Task: estimate the r²SCAN result for Mg3GaSn2 in C2/c.
Answer: reflectance (450 nm) 80 %, reflectance (550 nm) 77 %, reflectance (633 nm) 75 % and reflectance (650 nm) 75 %